DFT results

Compound & Space group & Functional & Remark & E$_{form}$ [eV per atom] \\
\hline
K$_2$AuI & Fm$\bar{3}$m & rSCAN & - & -0.98 \\
CoPt$_2$Al$_4$ & R$\bar{3}$m & GGA-PBEsol & - & -0.89 \\
CuC$_2$NH$_2$Br & P$\bar{1}$ & rVV10 & - & -0.18 \\
HfFeNiSi2 & I-4m2 & LDA & doubtful: it includes the strain energy of another functional's geometry & -0.77 \\
Nb$_2$AlC & R3m & SCAN & - & -0.60 \\
YAg3Ge & P4mm & GGA-PBEsol & - & -0.26 \\
Hg$_2$I$_4$BrCl & P1 & r²SCAN+D3(BJ) & - & -0.59 \\
CdHg$_2$ZnS$_4$ & Cm & r²SCAN+rVV10 & doubtful: it includes the strain energy of another functional's geometry & -0.58 \\
Lu3ScC2F4 & Cm & WC & doubtful: it includes the strain energy of another functional's geometry & -2.48 \\
MoCu3 & Pmm2 & PET-OMAD-S (machine-learned potential) & - & 0.25 \\
MnSF & P3m1 & LDA & not the ground state; doubtful: it includes the strain energy of another functional's geometry & -1.21 \\
SrZnAsH & P3m1 & RPA@r²SCAN & - & -0.82 \\